Sc2Ni6Ge in No. 12, (111)-oriented surface, non-spin-polarized
functional: r2SCAN
E_surf: 1.94 J/m²

Ca2TaMoO6 in P21/m
functional: r2SCAN+U+rVV10
elongation of the equilibrium crystal habit: 1.08
equilibrium morphology flatness: 1.06
fraction of the Wulff shape covered by the predominant {hkl} family: 22 %
mean surface energy of the equilibrium morphology: 1.71 J/m²
formation energy of a 5-nanometer particle: -2.915 eV atom⁻¹
sphericity (Wulff construction): 0.93

pyrochlore In2Ir2O7, (111)-oriented surface
functional: RPBE
RPBE ΔE_ads(*O): 1.221 eV
OOH adsorption energy (RPBE): 2.97 eV
DFT-RPBE adsorption energy of atomic oxygen minus that of OOH: -1.75 eV

Nd4Ti3SnO14 in R-3m
functional: HSE06
remark: 4f levels left out
computed electronic band gap: 4.72 eV

ThOs2SiC in No. 63, (001)-oriented surface
functional: r2SCAN
E_surf: 2.21 J/m²

MgZn2S3 in Cmc21
functional: HSE06
computed smallest direct band-gap energy E_g,dir: 3.89 eV

jacobsite (manganous ferrite)
functional: r2SCAN+U+rVV10
r2SCAN+U full-QHA orientation-averaged linear expansion coefficient α_L(300 K): 6.1 ppm/K
proportion of the positive part of the thermal expansion coefficient α at 300 K cancelled by phonons with Grüneisen parameter γ < 0, from r2SCAN with a Hubbard U correction: 8 %
experimental value: linear thermal expansion coefficient = 12.5 10⁻⁶/K (spinel, listed for 800 °C)

BaPbBi4Nb4O18 in Amm2
functional: r2SCAN
volume: 13.9 Å³ per atom